Simulation summary

LiAu2 [P6/mmm, No. 191] by DFT (PBEsol) (remark: without LO-TO splitting) => maximum zone-center phonon frequency (no LO-TO splitting) 210 1/cm
CuPt-ordered Ga2PAs [R3m] by DFT (LDA) => ρ_calc 4.909 g/cm³, average nearest-neighbor distance 2.357 Å